Formula & Symmetry & Method & Mean atomic volume [Å^3/atom] \\
\hline
Hf2InN & R-3m & HSE03 & 16.8 \\
PdIn2F6 & Fm-3m & PBEsol & 17.0 \\
Y2AgSn & Fm-3m & PBEsol & 24.2 \\
SrCa2PbTe2Se2 & P2/m & r²SCAN-L & 31.3 \\
ordered WS0.5Se1.5 & P3m1 & r²SCAN+rVV10 & 20.0 \\
Sr2PtCuAs2 & P-6m2 & PET-MAD-S 1.6 (machine-learned potential) & 23.2 \\
Zr3HfCN3 & I4mm & r2SCAN & 12.2 \\
In7Zn2 & P-31m & vdW-DF-C09 & 23.9 \\